Calculated properties

Q: What does HSE06 on r2SCAN geometries give for an In atom (bonded to 6 O; 3.94 Å from the defect) at an O vacancy (charge 0; the missing O was bonded to 3 In and 1 Zn; nearest metals In at 1.5 Å, Zn at 1.8 Å, In at 2.3 Å, In at 2.9 Å and Zn at 3.3 Å) in amorphous phase of In-Ga-Zn-O with 5:1:6 cation stoichiometry (remark: such values missed their lab check, which had only other elements; a learned potential made the glass)?
A: The ¹¹⁵In quadrupolar coupling constant C_Q is -94 MHz.

Q: What does HSE06 on r2SCAN geometries give for an In atom (bonded to 5 O; 3.78 Å from the defect) at an O vacancy (charge +2; the missing O was bonded to 1 Ga and 2 Zn; nearest metals Zn at 2.0 Å, Ga at 2.1 Å, Zn at 2.3 Å, In at 3.5 Å and Ga at 3.6 Å) in amorphous phase of In-Ga-Zn-O with 4:2:3 cation stoichiometry (remark: such values missed their lab check, which had only other elements; a learned potential made the glass; the sign means little, as η is near 1)?
A: The ¹¹⁵In quadrupolar coupling constant C_Q is -262 MHz.

Task: estimate the LAK on r2SCAN geometries result for an In atom (bonded to 5 O; 3.98 Å from the defect) at interstitial H (charge -1; as H on metal; nearest metals In at 1.9 Å, In at 1.9 Å, Zn at 2.8 Å, Zn at 2.9 Å and In at 3.1 Å) in amorphous In-Zn oxide (In:Zn = 5:1) (remark: such values missed their lab check, which had only other elements; a learned potential made the glass; usually not the lowest form at this charge; includes a lasting rearrangement of the glass).
Answer: ¹¹⁵In quadrupolar coupling constant C_Q 186 MHz

Task: estimate the r2SCAN with semicore states result for an In atom (bonded to 5 O at 2.12 to 2.29 Å) in In-Zn-O in the amorphous phase (In:Zn at. ratio 1:3) (defect-free, quenched sample 2) (remark: such values missed their lab check, which had only other elements; a learned potential made the glass).
Answer: ¹¹⁵In quadrupolar coupling constant C_Q 301 MHz

Task: estimate the LAK on r2SCAN geometries result for an In atom (bonded to 5 O; to 6 O without the defect; 2.14 Å from the defect) at an O vacancy (charge 0; the missing O was bonded to 3 In and 1 Zn; nearest metals Zn at 1.8 Å, In at 1.9 Å, In at 2.1 Å, In at 2.2 Å and In at 3.6 Å) in amorphous phase of In-Ga-Zn-O with 2:1:1 cation stoichiometry (remark: such values missed their lab check, which had only other elements; a learned potential made the glass; includes a lasting rearrangement of the glass; the sign means little, as η is near 1).
Answer: ¹¹⁵In quadrupolar coupling constant C_Q 162 MHz

Q: What does r²SCAN give for an In atom (with a share of the trapped electrons; neighbours O at 2.19 and 2.36 Å; nearest metal Zn at 3.13 Å; 3.46 Å from the defect) at interstitial H (charge -1; as a hydroxyl; nearest metals Zn at 2.4 Å, Ga at 2.7 Å, In at 2.8 Å, In at 2.9 Å and Zn at 3.3 Å) in amorphous-phase InGaZnO4 (remark: such values missed their lab check, which had only other elements; a learned potential made the glass; metals trap two of the electrons, and in HSE06 such forms are almost never as stable as charge +1; includes a lasting rearrangement of the glass)?
A: The ¹¹⁵In quadrupolar coupling constant C_Q is -311 MHz and the EFG asymmetry parameter η is 0.71.

Task: estimate the LAK on r2SCAN geometries result for an In atom (bonded to 5 O; to 6 O without the defect; 2.35 Å from the defect) at an O vacancy (charge 0; the missing O was bonded to 2 In and 1 Ga; nearest metals In at 1.7 Å, In at 2.3 Å, Ga at 2.4 Å, Ga at 3.1 Å and Zn at 3.5 Å) in amorphous phase of In-Ga-Zn-O with 3:1:2 cation stoichiometry (remark: such values missed their lab check, which had only other elements; a learned potential made the glass; it may ionize in a larger cell).
Answer: ¹¹⁵In quadrupolar coupling constant C_Q -266 MHz

Q: What does LAK on r2SCAN geometries give for an In atom (bonded to 6 O; 3.29 Å from the defect) at an O vacancy holding one H (charge +1; as H on metal; the missing O was bonded to 1 In and 3 Zn; nearest metals Zn at 1.7 Å, In at 2.2 Å, Zn at 2.4 Å, Zn at 2.5 Å and In at 3.3 Å) in In-Zn-O in the amorphous phase (In:Zn at. ratio 1:1) (remark: such values missed their lab check, which had only other elements; a learned potential made the glass)?
A: The ¹¹⁵In quadrupolar coupling constant C_Q is 209 MHz.

Task: estimate the r²SCAN result for an In atom (neighbours O at 2.09, 2.17, 2.18, 2.21, 2.34 and 2.54 Å; nearest metal Zn at 3.07 Å; 3.59 Å from the defect) at an O vacancy (charge +2; the missing O was bonded to 2 In and 2 Zn; nearest metals In at 2.4 Å, Zn at 2.7 Å, In at 2.8 Å, Zn at 3.2 Å and In at 3.6 Å) in amorphous In-Ga-Zn oxide (In:Ga:Zn = 2:1:2) (remark: such values missed their lab check, which had only other elements; a learned potential made the glass; includes a lasting rearrangement of the glass).
Answer: ¹¹⁵In quadrupolar coupling constant C_Q 283 MHz and EFG asymmetry parameter η 0.71

Task: estimate the HSE06 on r2SCAN geometries result for an In atom (with a share of the trapped electrons; neighbours O at 2.08, 2.22, 2.28 and 2.59 Å; nearest metal In at 2.84 Å; 2.0 Å from the defect) at an O vacancy (charge 0; the missing O was bonded to 3 In and 1 Ga; nearest metals In at 2.0 Å, In at 2.1 Å, In at 2.3 Å, Ga at 2.6 Å and In at 3.5 Å) in amorphous phase of In-Ga-Zn-O with 5:1:3 cation stoichiometry (remark: such values missed their lab check, which had only other elements; a learned potential made the glass; it may ionize in a larger cell).
Answer: ¹¹⁵In quadrupolar coupling constant C_Q -403 MHz and EFG asymmetry parameter η 0.59

Q: What does HSE06 on r2SCAN geometries give for an In atom (bonded to 6 O; 3.53 Å from the defect) at an O vacancy holding one H (charge -1; as H on metal; the missing O was bonded to 1 In and 2 Ga; nearest metals Ga at 1.5 Å, Ga at 1.7 Å, In at 2.7 Å, Zn at 3.1 Å and In at 3.5 Å) in amorphous phase of In-Ga-Zn-O with 1:3:2 cation stoichiometry (remark: such values missed their lab check, which had only other elements; a learned potential made the glass; metals trap two of the electrons, and in HSE06 such forms are almost never as stable as charge +1)?
A: The ¹¹⁵In quadrupolar coupling constant C_Q is 104 MHz.

Q: What does LAK on r2SCAN geometries give for an In atom (bonded to 5 O and 1 H; to 5 O without the defect; 2.03 Å from the defect) at interstitial H (charge -1; as H on metal; nearest metals In at 1.8 Å, In at 2.0 Å, In at 2.5 Å, In at 3.3 Å and In at 3.7 Å) in amorphous-phase In2O3 (remark: such values missed their lab check, which had only other elements; a learned potential made the glass; usually not the lowest form at this charge)?
A: The ¹¹⁵In quadrupolar coupling constant C_Q is -153 MHz.